First-principles data

gas-phase oxidative addition Rh(C$_{2}$H$_{4}$)$_{2}$(acac) + PH$_{3}$ → RhH(C$_{2}$H$_{4}$)$_{2}$(acac)(PH$_{2}$), acac = pentane-2,4-dionate, acac: acetylacetonate
functional: ωB97X-D3(BJ)
Hirshfeld charge on the Rh in the product: 0.36 e